Calculated properties

With MACE-MPA-0 (machine-learned potential), we obtain for AuNaSe2Sr (#13) a lowest q = 0 optical phonon frequency ν_opt (minus sign if imaginary) of 40.58 cm^-1. With PET-MAD-S 1.6 (machine-learned potential), we obtain for Al2LiNaS4 (#82) a lowest q = 0 optical phonon frequency ν_opt (minus sign if imaginary) of 112.6 cm^-1. Calculations on Al3GaN2Sb2 (#35) with DFT-LDA yield a lowest q = 0 optical phonon frequency ν_opt (minus sign if imaginary) of -84.81 cm^-1. Calculations on rocksalt SnTe (#225) (-2.25% uniaxial strain along [001]) with vdW-DF3-opt1 yield a lowest q = 0 optical phonon frequency ν_opt (minus sign if imaginary) of 14.35 cm^-1. Calculations on F6MnRb2V (#225) with SevenNet-0 (machine-learned potential) yield a lowest q = 0 optical phonon frequency ν_opt (minus sign if imaginary) of 73.19 cm^-1. Calculations on MoTaV2W2 (#38) with PET-OMAD-S (machine-learned potential) yield a lowest q = 0 optical phonon frequency ν_opt (minus sign if imaginary) of 117.7 cm^-1. With GGA-PBEsol, we obtain for Cd3Nb (#221) a lowest q = 0 optical phonon frequency ν_opt (minus sign if imaginary) of 108.5 cm^-1. Calculations on ordered InSe0.75S0.25 (#160) (-1% biaxial strain in the (0001) plane) with r²SCAN+D3(BJ) yield a lowest q = 0 optical phonon frequency ν_opt (minus sign if imaginary) of 17.97 cm^-1. Calculations on CdCu2PbS4 (#121) with PET-MAD-S 1.6 (machine-learned potential) yield a lowest q = 0 optical phonon frequency ν_opt (minus sign if imaginary) of 65.98 cm^-1. Calculations on CuNiRhZr (#47) (+3% uniaxial strain along [001]) with HSE yield a lowest q = 0 optical phonon frequency ν_opt (minus sign if imaginary) of 136.1 cm^-1. With HSE, we obtain for Cu4V3 (#191) a lowest q = 0 optical phonon frequency ν_opt (minus sign if imaginary) of 106.2 cm^-1. With GGA-PBEsol, we obtain for BaRuAs (P4/nmm) a lowest q = 0 optical phonon frequency ν_opt (minus sign if imaginary) of 64.78 cm^-1, a ρab (phonon-limited, 300 K) of 60.03 uOhm cm, a phonon contribution to the c-axis resistivity at 300 K of 56.81 uOhm cm, a λep of 0.267 and an electron mean free path at 300 K of 5.216 nm. Calculations on GePb7Sn2 (#160) with MACE-MPA-0 (machine-learned potential) yield a lowest q = 0 optical phonon frequency ν_opt (minus sign if imaginary) of 13.36 cm^-1. With HISS, we obtain for Ca2NiRhZn (#44) a lowest q = 0 optical phonon frequency ν_opt (minus sign if imaginary) of 104.8 cm^-1. Calculations on A15 AuNb3 (+0.5% biaxial strain in the (110) plane) with r²SCAN yield a lowest q = 0 optical phonon frequency ν_opt (minus sign if imaginary) of 77.09 cm^-1. Calculations on Br3CsPb (#167) (-3% biaxial strain in the (0001) plane) with DFT-LDA yield a lowest q = 0 optical phonon frequency ν_opt (minus sign if imaginary) of -31.28 cm^-1.